With r²SCAN+rVV10 shifted to the HSE06 gap, we obtain for monoclinic antimony sesquioxide (Sb2O3) [C2/m, monoclinic] a refractive index at long wavelengths of 2.23, an electronic permittivity of 4.97, a refractive index at 589 nm of 2.39, a birefringence at long wavelengths of 0.368, a birefringence at 589 nm of 0.563 and a Abbe number of 8.4. When Sb2O3 (phase not stated) is measured, the refractive index is 2.087 (at 589 nm, 3-coordinate polymorph). When Sb2O3 (valentinite, Pccn) is measured, the size of the birefringence is 0.17 (single crystal).